[r2SCAN meta-GGA] amorphous InGaZnO4, O atom (neighbours Ga at 1.89 Å (which has 3 O), Zn at 1.99 Å (4 O), Zn at 2.01 Å (4 O), Ga at 2.34 Å (5 O); 1.63 Å from the defect) at an O vacancy holding one H (charge -1; as H on metal; the missing O was bonded to 2 Ga and 2 Zn; nearest metals Zn at 2.0 Å, Ga at 2.0 Å, Zn at 2.0 Å, Ga at 2.4 Å and Zn at 3.3 Å) (remark: not checked against measurements; a learned potential made the glass; metals trap two of the electrons, and in HSE06 such forms are almost never as stable as charge +1; without the cell's charged background, about 0.2 eV higher per unit of positive charge; with the core hole its sign may differ): initial-state O 1s binding-energy shift (relative to its element's mean in the defect-free film) = -0.34 eV, initial-state O 1s binding-energy shift (relative to the same atom without the defect) = -0.71 eV